Simulation summary

Calculations on N at the Σ17 (410) symmetric tilt grain boundary ([001] tilt axis) in fcc Cu (one solute atom per 0.79 nm²) with r²SCAN (remark: not checked against measurements) yield a free-surface segregation energy, ΔE_seg^FS, relative to interstitial solute in bulk Cu, for the lowest-energy site on either fracture surface (negative = segregation favored) of -1.51 eV.